| Crystal | Symmetry | System | Functional | Volume [Å³/atom] |
|---|---|---|---|---|
| Ru2PtAl3 | P4/mmm | at 20 GPa | r²SCAN | 13 |